1. WMoSe2S2 (#187), 4 + 4 superlattice: PBE+D3(BJ) incompressibility 61 GPa
2. WSiGe (Cmmm), 1 + 1 superlattice: PBE incompressibility 192 GPa
3. HfNbN2 (#187): PET-OMat-S (machine-learned potential) incompressibility 288 GPa
4. Ga3SbPAs (#25), 1 + 1 superlattice: PET-OMat-S (machine-learned potential) incompressibility 57 GPa
5. NiCuAl2 (#123): PET-OMat-S (machine-learned potential) incompressibility 137 GPa
6. Ta2ZrNbSi3Ge (#6), 1 + 1 superlattice: MACE-MPA-0 (machine-learned potential) incompressibility 144 GPa
7. CoPt2Ni2 (#160): PET-OMat-S (machine-learned potential) incompressibility 212 GPa
8. La2CF (R-3m): PET-MAD-S 1.6 (machine-learned potential) incompressibility 70 GPa
9. Nb6IrAu (#200), 1 + 1 superlattice: PET-MAD-S 1.6 (machine-learned potential) incompressibility 167 GPa
10. NaAgCl2 (#123), 1 + 1 superlattice: PET-MAD-S 1.6+D3(BJ) (machine-learned potential) incompressibility 41 GPa
11. VCoCuAl (#99): PET-OMat-S (machine-learned potential) incompressibility 154 GPa
12. Co2Ni2SiGe3 (#1), 2 + 2 superlattice: PET-OMat-S (machine-learned potential) incompressibility 153 GPa
13. Mg4SSe2Te (#121): MACE-MPA-0 (machine-learned potential) incompressibility 47 GPa
14. ZnCdHg2S4 (Pm), 1 + 1 superlattice: PET-MAD-S 1.6 (machine-learned potential) incompressibility 60 GPa
15. Pb2Sn2S2TeSe (Pm), 1 + 1 superlattice: PET-OMat-S (machine-learned potential) incompressibility 32 GPa
16. Y3SiGeF (#115), 2 + 2 superlattice: PET-MAD-S 1.6 (machine-learned potential) incompressibility 69 GPa